1. Ni2CuAl3 in Cmmm, neutral Ni-on-Cu antisite, 24-atom cell, from the pure elements: RPBE (remark: doubtful: it includes the strain energy of another functional's geometry) formation energy -0.9 eV
2. BiSbTe3 in R3m, sheet, 2 layers: HSE (remark: doubtful) electron affinity 4.4 eV
3. PtPdGeSi in Pmn21, (1 0 0) face, 5.4 Å thick film: GGA-PBEsol work function 4.6 eV
4. MgMn4O6 in P-1, Ru dopant on a Mn site (Ru_Mn) (site 1 of 2), 1 of 12 replaced: AM05 (remark: doubtful: it includes the strain energy of another functional's geometry) substitution energy 2.4 eV